Simulation summary

Within PBE+D3(BJ), a 2D sheet of Bi2Te2Se (R-3m, rhombohedral) (1-layer) is found to have a cleaving energy of 0.43 J/m^2.
A sheet of TiS2 (P-3m1) (5 layers) was studied in PBE+D3(BJ), where its cleaving energy equals 0.57 J/m^2.
A 2D sheet of CaCdCl4 (C2/m, monoclinic) (2L) was studied in PBE+D3, where its cleaving energy equals 0.27 J/m^2.
Within PET-MAD-S 1.6+D3(BJ) (machine-learned potential), a 2D sheet of SnGeS2Se2 (C2/m, monoclinic) (2L) is found to have a cleaving energy of 0.34 J/m^2.
Within PBE+D3(BJ), a 2D sheet of 2H-SnS2 (3L) is found to have a cleaving energy of 0.33 J/m^2.
A 2D sheet of WMoS4 (C2/m, monoclinic) (1-layer) was studied in SevenNet-l3i5+D3(BJ) (machine-learned potential), where its cleaving energy equals 0.53 J/m^2.
Within PBE+D3(BJ), a 2D sheet of ZrTe2 (P-3m1, trigonal) (3L) is found to have a cleaving energy of 0.61 J/m^2.
Within PBE+D3(BJ), a 2D sheet of Sb2SeTe2 (R3m, rhombohedral) (3L) is found to have a cleaving energy of 0.59 J/m^2.